Computed values

[HSEsol+SOC] K2Li2SeTe [#99]: calculated energy gap = 3.0 eV
[HSE12s] TiHfMoC3 [#44]: calculated energy gap = 0.0 eV
[PBEsol+D3(BJ)] Be2Cd2SeTe3 [Amm2]: calculated energy gap = 1.0 eV
[HSE06+D3(BJ)] WHf2S5Te [P3m1]: calculated energy gap = 0.0 eV
[DFT (PBEsol)] Ca3MgAsSe2Cl [#71]: calculated energy gap = 1.4 eV
[revM11] In3GaN2As2 [#8], under biaxial strain of -1% in the (010) plane: calculated energy gap = 4.4 eV
[DFT-LDA] SrZrSi2O7 [#63]: calculated energy gap = 4.6 eV
[DFT (PBEsol)] Rb2NiF6 [#225]: calculated energy gap = 1.7 eV
[PBEsol+DMFT] IrMnTe4 [#10]: calculated energy gap = 0.0 eV
[HSE06 hybrid DFT] Mg2CdZnS4 [#121]: calculated energy gap = 3.4 eV
[AM05] Cr2MoCo [Fm-3m] (remark: doubtful): calculated energy gap = 0.0 eV
[HSE06 hybrid DFT] BaAg2Sn [R-3m]: calculated energy gap = 0.0 eV
[SG4] Tl2SiSe3 [#2]: calculated energy gap = 1.5 eV [lab value: Tl2SiSe3 (phase not stated): band gap 2.1 eV]
[HSE06 hybrid DFT] MoPtZn [#99]: calculated energy gap = 0.0 eV
[HSE06 hybrid DFT] HfO2 [C2/m]: calculated energy gap = 6.1 eV [lab value: HfO2 (monoclinic, P21/c): band gap 5.7 eV]
[HSE06 hybrid DFT] B3PAsSb [#44], P = 9 GPa: calculated energy gap = 1.1 eV
[PBEsol+DMFT] PtNi3Al4 [#65]: calculated energy gap = 0.0 eV
[RS-DDH] RbYO2 [#194]: calculated energy gap = 6.3 eV
[DD-RSH-CAM] ordered Mg0.5Hg0.5Te [#156]: calculated energy gap = 1.1 eV
[DFT (PBEsol)] RuCuGa2 [#225]: calculated energy gap = 0.0 eV
[HSE06 hybrid DFT] Zn3HgS2Se2 [C2]: calculated energy gap = 1.9 eV
[r2SCAN meta-GGA] In3Ga2AlSb6 [#21]: calculated energy gap = 0.3 eV
[WC] α-BeO, under biaxial strain of +2% in the (10-10) plane, other dimensions fixed: calculated energy gap = 7.1 eV [lab value: unstrained BeO (P63mc): band gap 10.6 eV]
[N12] RbKZnO2 [I4mm]: calculated energy gap = 2.1 eV